Simulation summary

monoclinic aluminium tantalate [No. 12] by LAK → calculated Eg^dir 5.060 eV